At the r2SCAN level, a Ga atom (bonded to 4 O at 1.82 to 1.89 Å) (the higher in coupling of 2 such) in a-InGaZnO₄ at a low density of 4.75 g/cm³ (defect-free, quenched sample 5) (remark: such values missed their lab check; a learned potential made the glass) shows a quadrupole coupling C_Q of ⁷¹Ga of 22.8 MHz and a field-gradient asymmetry η of 0.66.

According to transition-state theory on ωB97M-V//r2SCAN+rVV10, the reaction O-H* + Ta(NMe2)5 → O-Ta(NMe2)4* + HNMe2 (Ta(NMe2)5 = pentakis(dimethylamido)tantalum) at a full inhibitor layer of bis(dimethylamino)dimethylsilane (bound by SiMe2(NMe2)2 + H* → SiC4H12N* + C2H7N; 0.7 per nm²) on methylated amorphous SiO2 (a model of SiOCH), with 2.8 Si-CH3 and 1.4 OH per nm² (1.45 nm² cell, gas at 10 Pa) (remark: not checked against measurements; from a constrained structure, not a true saddle; one patch of a glass that a learned potential made; the slab may have a lower form; with estimated vibrations) has a log10 of the net rate per site in s⁻¹, ignoring competing reactions (150 °C) of -5.0, a log10 of the net rate per site in s⁻¹, ignoring competing reactions (250 °C) of -4.4 and a log10 of the net rate per site in s⁻¹, ignoring competing reactions (350 °C) of -4.0.

According to r2SCAN (VASP), Tl on Si's site at the coherent twin boundary on (111) in Si (No. 227) (charge -1) has a Bader charge of Tl (on the site nearest the fault plane) of -0.3 e, a shortest Tl-Si distance (on the site nearest the fault plane) of 2.529 Å, a displacement of Tl off its site (on the site nearest the fault plane) of 0.01 Å, a Bader charge of Tl (far from the fault) of -0.3 e, a shortest Tl-Si distance (far from the fault) of 2.525 Å and a displacement of Tl off its site (far from the fault) of 0.00 Å.